Crystal; System; Functional; Remark; Quadrupole coupling C_Q of ¹⁷O [MHz]
amorphous InGaZnO4 cooled from the melt at 3 K/ps; "O atom (bonded to 2 In and 1 Ga; 3.90 Å from the defect) at an O vacancy (charge 0; the missing O was bonded to 2 Ga and 1 Zn; nearest metals Zn at 1.4 Å, Ga at 1.6 Å, Ga at 2.6 Å, Ga at 3.2 Å and Zn at 3.5 Å)"; HSE06 on r2SCAN geometries; "such values missed their lab check; a learned potential made the glass"; 6.01